formula & space group & functional & electronic density of states near the Fermi level (within about 0.2 eV) [states/eV per atom] \\
\hline
LaCu$_2$Si$_2$ & I4/mmm, tetragonal & DFT-r2SCAN & 0.273 \\